Within r²SCAN+rVV10, Bi₃AsTe₃ (R3m) is found to have a formation energy of -0.17 eV per atom.